Simulation summary

formula, symmetry, case, functional, remark, result
Mg2Cd2HgS5, P3m1, on the lattice of Mg2Cd2HgSe5, GGA-PBE, -, average nearest-neighbor distance 2.634 Å; mean distance between the sulfur site and the 4 closest atoms 2.657 Å
rhombohedral CrSnF6, R-3, on the lattice of CuSnF6, GGA-PBE, -, average nearest-neighbor distance 1.969 Å; mean distance between the chromium site and the 6 closest atoms 1.946 Å
cubic TiCo, Pm-3m, "-4.5% biaxial strain in the (001) plane, other dimensions held", GGA-PBEsol, not the ground state, average nearest-neighbor distance 2.468 Å; shortest bond length from Ti to its first coordination sphere 2.468 Å; longest Ti bond length in the first coordination shell 2.468 Å
AlNbAs2Cl2, -, atomically thin sheet, GGA-PBEsol, -, average nearest-neighbor distance 2.418 Å; thickness between the outermost atoms 3.427 Å; lattice parameter a 3.164 Å; unit-cell parameter b 7.151 Å; mean first-shell distance at the Cl site 2.549 Å
monoclinic NbTi3O8, C2/m, "+2.4% biaxial strain in the (001) plane, other dimensions held", GGA-PBEsol, -, average nearest-neighbor distance 1.994 Å; shortest bond length from Nb to its first coordination sphere 2.006 Å; longest Nb bond length in the first coordination shell 2.033 Å
cubic ordered Ba0.5Sr0.5TiO3, Fm-3m, "+1% uniaxial strain along [110], other dimensions held", r²SCAN, -, average nearest-neighbor distance 2.147 Å; shortest bond length from O to its first coordination sphere 1.979 Å; longest O bond length in the first coordination shell 1.989 Å
W2SiC, P4/mmm, on the lattice of Ta2SiC, GGA-PBE, -, average nearest-neighbor distance 2.416 Å; mean distance between the tungsten site and the 6 closest atoms 2.419 Å
tetragonal Mn2Co3Ni3, P-4m2, "+2% uniaxial strain along [001], other dimensions held", GGA-PBE, -, average nearest-neighbor distance 2.509 Å; shortest bond length from Ni to its first coordination sphere 2.517 Å; longest Ni bond length in the first coordination shell 2.540 Å
TiIrO4, P21/c, "-1.5% uniaxial strain along [001], other dimensions held", GGA-PBEsol, -, average nearest-neighbor distance 1.933 Å; shortest bond length from O to its first coordination sphere 1.928 Å; longest O bond length in the first coordination shell 2.010 Å
tetragonal NaAuRe2O8, I-4, on the lattice of CuAuRe2O8, GGA-PBEsol, -, average nearest-neighbor distance 1.835 Å; mean distance between the sodium site and the 4 closest atoms 2.305 Å
rhombohedral Tl3SbS3, R3m, +6.75% shear strain between [0001] and [1-100], GGA-PBEsol, -, average nearest-neighbor distance 2.677 Å; shortest bond length from S to its first coordination sphere 2.454 Å; longest S bond length in the first coordination shell 2.458 Å
GeSSe, -, atomically thin sheet, DFT-LDA, -, average nearest-neighbor distance 2.446 Å; thickness between the outermost atoms 2.903 Å; lattice parameter a 3.444 Å; mean distance between the germanium site and the 6 closest atoms 2.463 Å
layered perovskite Li2La2Ti3O10, -, "+1.5% biaxial strain in the (110) plane, other dimensions held", GGA-PBEsol, -, average nearest-neighbor distance 1.990 Å; shortest bond length from La to its first coordination sphere 2.522 Å; longest La bond length in the first coordination shell 2.887 Å
stannite Cu2HgSnSe4, -, +2.25% shear strain between [001] and [110], GGA-PBE, -, average nearest-neighbor distance 2.499 Å; shortest bond length from Hg to its first coordination sphere 2.720 Å; longest Hg bond length in the first coordination shell 2.722 Å
MoReSe4, -, "sheet, on the lattice of MoReS4", GGA-PBEsol, -, average nearest-neighbor distance 2.495 Å; thickness between the outermost atoms 3.671 Å; mean distance between the selenium site and the 3 closest atoms 2.510 Å
trigonal SnPtS2Se2, P3m1, +2.25% shear strain between [11-20] and [0001], PBE+D3(BJ), -, average nearest-neighbor distance 2.540 Å; shortest bond length from S to its first coordination sphere 2.435 Å; longest S bond length in the first coordination shell 2.617 Å
monoclinic Ba2SrTi3O9, Cm, "+1% biaxial strain in the (001) plane, other dimensions held", r²SCAN, -, average nearest-neighbor distance 2.059 Å; shortest bond length from Sr to its first coordination sphere 2.694 Å; longest Sr bond length in the first coordination shell 2.986 Å
trigonal Ni2Al3, P-3m1, on the lattice of Pt2Al3, GGA-PBE, -, average nearest-neighbor distance 2.566 Å; mean distance between the nickel site and the 11 closest atoms 2.686 Å
hexagonal Laves phase HfAl2, -, "+3% biaxial strain in the (0001) plane, other dimensions held", r²SCAN, -, average nearest-neighbor distance 2.791 Å; shortest bond length from Hf to its first coordination sphere 3.114 Å; longest Hf bond length in the first coordination shell 3.302 Å
rhombohedral ZnSnN2, R3m, on the lattice of ZnGeN2, GGA-PBEsol, -, average nearest-neighbor distance 1.932 Å; mean distance between the tin site and the 4 closest atoms 2.001 Å
rhombohedral ScAlO3, R32, "+2% biaxial strain in the (0001) plane, other dimensions held", GGA-PBE, -, average nearest-neighbor distance 2.001 Å; shortest bond length from O to its first coordination sphere 1.959 Å; longest O bond length in the first coordination shell 2.059 Å
AgNiCu2Al4, Pmmm, "+4.5% biaxial strain in the (001) plane, other dimensions held", GGA-PBE, -, average nearest-neighbor distance 2.658 Å; shortest bond length from Ag to its first coordination sphere 2.783 Å; longest Ag bond length in the first coordination shell 3.151 Å
Mn3S4, Fd-3m, "+3.6% biaxial strain in the (111) plane, other dimensions held", GGA-PBE, -, average nearest-neighbor distance 2.402 Å; shortest bond length from S to its first coordination sphere 2.364 Å; longest S bond length in the first coordination shell 2.475 Å
Ta3NbAs3P, C2, "+2.4% biaxial strain in the (001) plane, other dimensions held", GGA-PBE, -, average nearest-neighbor distance 2.609 Å; shortest bond length from As to its first coordination sphere 2.623 Å; longest As bond length in the first coordination shell 2.713 Å
orthorhombic ordered PbZr0.5Ti0.5O3, Pmm2, "+3.6% biaxial strain in the (001) plane, other dimensions held", GGA-PBE, -, average nearest-neighbor distance 2.054 Å; shortest bond length from Pb to its first coordination sphere 2.469 Å; longest Pb bond length in the first coordination shell 3.065 Å
orthorhombic KCu2VSe4, Ama2, "-3% biaxial strain in the (100) plane, other dimensions held", GGA-PBE, -, average nearest-neighbor distance 2.465 Å; shortest bond length from Se to its first coordination sphere 2.293 Å; longest Se bond length in the first coordination shell 2.412 Å
rhombohedral CdInAlO4, R3m, "+1.5% biaxial strain in the (0001) plane, other dimensions held", GGA-PBEsol, -, average nearest-neighbor distance 2.013 Å; shortest bond length from In to its first coordination sphere 2.195 Å; longest In bond length in the first coordination shell 2.234 Å
tetragonal WTiO4, I-4m2, +1.2% shear strain between [100] and [001], GGA-PBE, -, average nearest-neighbor distance 1.970 Å; shortest bond length from W to its first coordination sphere 1.968 Å; longest W bond length in the first coordination shell 2.062 Å
tetragonal Pb3SnS4, P4/mmm, +0.8% biaxial strain in the (110) plane, GGA-PBEsol, "doubtful: the k-mesh, or the interpolation on it, may be too coarse", average nearest-neighbor distance 2.918 Å; shortest bond length from Pb to its first coordination sphere 2.925 Å; longest Pb bond length in the first coordination shell 3.020 Å
NiO, -, "atomically thin sheet, +1.6% uniaxial strain in its plane, at right angles to a shortest lattice vector", GGA-PBE, -, average nearest-neighbor distance 1.925 Å; thickness between the outermost atoms 0.000 Å; shortest bond length from O to its first coordination sphere 1.925 Å; longest O bond length in the first coordination shell 1.925 Å; lateral strain ε_lat (in-plane) -0.838 %
ZrSn2PtSe8, -, "atomically thin sheet, +0.75% biaxial strain in its plane", GGA-PBEsol, -, average nearest-neighbor distance 2.592 Å; thickness between the outermost atoms 3.202 Å; shortest bond length from Sn to its first coordination sphere 2.697 Å; longest Sn bond length in the first coordination shell 2.710 Å
tetragonal ordered GaP0.6As0.4, I-4m2, on the lattice of In5P3As2, GGA-PBE, -, average nearest-neighbor distance 2.614 Å; mean distance between the gallium site and the 4 closest atoms 2.620 Å